Simulation summary

[PBEsol+D3(BJ)] cubic ordered Mg0.75Zn0.25Se (space group No. 215): mean electronic dielectric constant ε_∞ = 5.350, zero-frequency electronic refractive index (directional average) = 2.313, n_e − n_o = 0.000
[AK13] orthorhombic SrMg2Zr2O7 (space group No. 44): mean electronic dielectric constant ε_∞ = 3.836, zero-frequency electronic refractive index (directional average) = 1.959